First-principles data

hydroxylated m-HfO₂(-111) with terminal and bridging OH coverages of 2.3 and 2.3 nm⁻², I atom (bonded to Hf of the surface; accepting 2 H bonds from O) of reacted SiI4 (split into I3Si (on Hf and O) and I (on Hf)), coverage 0.76 per nm²; r2SCAN+rVV10 (remark: other products may be lower); bond length I-Hf (to the surface): 3.07 Å; shortest hydrogen-bond length from H to its acceptor (accepted from O): 2.32 Å; height above the adsorbate-free surface's top heavy atom: 1.3 Å